LDA run on Au3Ag4 (space group Immm), (010) surface, 10.2 Å film finished: work function = 4.76 eV
r2SCAN run on (11-20)-oriented Cr1 F6 Mg1 surface (space group P312, no. 149), 4.8 Å film finished: mean NN distance = 1.823 angstrom, film thickness (nucleus to nucleus) = 5.616 angstrom, shortest interatomic contact = 1.702 angstrom
PBEsol run on As1 S2 Se1 Tl3 (space group Cm, no. 8) finished: me* = 0.25 mₑ
r2SCAN run on Ir2Al3 (space group P-3m1), neutral Ir vacancy, 45-atom cell, Al-rich finished: ΔEf = -0.56 eV
HSE12 run on L12 VCo3 finished: average DOS within approximately ±0.4 eV of the Fermi level = 0.303 states/eV per atom
HSE06 run on Cl6 Hg1 Mn1 Rb2 (space group R-3, no. 148) (remark: not the ground state) finished: a-axis lattice constant = 7.358 angstrom, lattice parameter c = 17.75 angstrom, mass per unit volume = 3.825 g/cc, mean NN distance = 2.718 angstrom, shortest interatomic contact = 2.541 angstrom
LDA run on (0 1 0)-oriented ordered Sc0.5Ga0.25Al0.25N surface (space group C2/m, no. 12), 4.6 Å film (remark: doubtful: it includes the strain energy of another functional's geometry) finished: surface energy per unit area = 2.94 J/m^2
rMS-RPBEl run on (1 0 0)-oriented Ba1 Mn1 P2 Ru1 surface (space group I-4m2, no. 119), 3.9 Å film finished: magnetic moment = 0.74 μB per atom
r2SCAN run on chalcopyrite copper gallium diselenide (space group I-42d, no. 122), substitutional Hf impurity at the Ga site (Hf_Ga), 12.5% Hf finished: calculated largest eigenvalue gap in the neighborhood of the Fermi level = 0.676 eV, calculated highest occupied to lowest unoccupied eigenvalue gap = 0.000 eV; vs measured: undoped CuGaSe2 (chalcopyrite, I-42d): band gap 1.67 eV (direct)
DD-RSH-CAM run on Al1 N2 Y1 (space group P-4m2, no. 115), neutral Al on the Y site (Al_Y), 32-atom cell finished: calculated largest eigenvalue gap in the neighborhood of the Fermi level = 2.798 eV, calculated highest occupied to lowest unoccupied eigenvalue gap = 2.798 eV
mBEEF run on Cr1 Fe2 Ru1 Ta2 (space group C2/m, no. 12) (remark: doubtful) finished: magnetic moment = 0.37 μB per atom
PBEsol run on Ti5WRu6, (001) film, about 13 Å thick ({110} on the underlying cubic axes), with Ir for the outermost Ru finished: work function = 4.45 eV
HSE06 run on Cu6Zn5Al (space group Cmmm), (010) surface, 6.3 Å film (remark: doubtful) finished: average DOS within approximately ±0.2 eV of the Fermi level = 0.435 states/eV per atom
rVV10 run on As2 Cu2 U1 (space group P-3m1, no. 164), neutral Cu vacancy (V_Cu), 30-atom cell finished: average DOS within approximately ±0.4 eV of the Fermi level = 0.789 states/eV per atom, spin polarisation in the vicinity of the Fermi level = 84.70 %, total spin magnetic moment of the cell = 11 μB, maximum site-projected spin moment = 1.776 μB
r2SCAN+SOC run on 312 MAX phase Zr3C2Sn, substitutional Mo impurity at the Zr site (Mo_Zr) (3-fold site), 1 in 18 (remark: doubtful) finished: substitution energy = 2.21 eV
r2SCAN run on (0001)-oriented Cu3 Ga3 Pd1 surface (space group P6_3/m, no. 176), 8.3 Å film finished: work function = 4.68 eV
r2SCAN run on Ge6 Ni5 Ti5 (space group Pm, no. 6), neutral Ge on the Ni site (Ge_Ni) (site 2 of 4), 32-atom cell finished: average nearest-neighbor outward relaxation at the defect site = 0.139 angstrom, maximum host-atom displacement = 0.456 angstrom
PBEsol run on Al7 Ni2 Ru5 (space group P4/mmm, no. 123) finished: average DOS within approximately ±0.4 eV of the Fermi level = 0.574 states/eV per atom, G_Hill = 109.8 GPa, Young's modulus (Voigt–Reuss–Hill average) = 279.2 GPa, C11 = 315.4 GPa, C12 = 148.1 GPa, C13 = 141.3 GPa
r2SCAN run on C4 Mo1 Nb6 Ta1 (space group P3m1, no. 156), neutral Ta on the Mo site (Ta_Mo), 48-atom cell finished: average DOS within approximately ±0.4 eV of the Fermi level = 0.391 states/eV per atom
r2SCAN run on B2 Ca3 Ge1 Pd9 (space group P-3, no. 147), substitutional Sc impurity at the Ca site (Sc_Ca) (12-fold site), 1 in 9 finished: a-axis lattice constant = 5.795 angstrom, lattice parameter c = 8.733 angstrom, mean dopant–neighbour distance over the 12 closest atoms = 2.850 angstrom, relative change in mean atomic volume = -0.472 %
r2SCAN run on (0 0 1)-oriented Cu1 Rh1 surface (space group I4_1/amd, no. 141), 11.1 Å film finished: mean NN distance = 2.598 angstrom, film thickness (nucleus to nucleus) = 9.193 angstrom, shortest interatomic contact = 2.588 angstrom
HSE06 run on Nb3Ru4Cu (space group I4/mmm), (100) surface, 8.8 Å film finished: work function = 4.57 eV
HSE06 run on Rh2NiAl4 (space group R-3m), (0001) surface, 20.0 Å film finished: average DOS within approximately ±0.2 eV of the Fermi level = 0.248 states/eV per atom
r2SCAN run on Hg1 S3 Zn2 (space group R3m, no. 160) finished: a-axis lattice constant = 3.911 angstrom, lattice parameter c = 29.29 angstrom
PBEsol run on (1 1 0)-oriented Cu2 In2 Sb1 surface (space group C2/m, no. 12), 10.5 Å film finished: mean NN distance = 2.566 angstrom, film thickness (nucleus to nucleus) = 8.690 angstrom, shortest interatomic contact = 2.455 angstrom
r2SCAN run on (0 0 1)-oriented Ge1 Mn1 Ni1 surface (space group Pnma, no. 62), 3.5 Å film finished: average DOS within approximately ±0.2 eV of the Fermi level = 0.418 states/eV per atom, spin polarisation in the vicinity of the Fermi level = -38.82 %, maximum site-projected spin moment = 4.219 μB
r2SCAN run on Co1 Ni2 Si4 Ti2 (space group P3m1, no. 156) finished: calculated band gap = 0.00 eV
r2SCAN+D4 run on (1 1 0)-oriented Ag3 Cu2 surface (space group I4/mmm, no. 139), 7.9 Å film finished: average DOS within approximately ±0.2 eV of the Fermi level = 0.263 states/eV per atom
HISS run on (1 0 0)-oriented Cu2 Ge1 Pd6 surface (space group C2/m, no. 12), 8.0 Å film finished: calculated band gap = 0.00 eV
PBEsol run on TiSn3S7Te (space group P3m1), Cl substituting for S (site 2 of 7), 1 in 21 finished: average DOS within approximately ±0.4 eV of the Fermi level = 0.386 states/eV per atom
TM run on ordered Hf0.6Zr0.4S1.8Te0.2 (space group Cm, no. 8), 2D sheet, 1 layer (remark: doubtful) finished: ionization energy = 5.31 eV
r2SCAN run on Mg2 O7 Ta2 (space group P-1, no. 2) finished: volume per atom = 12.6 Å3/atom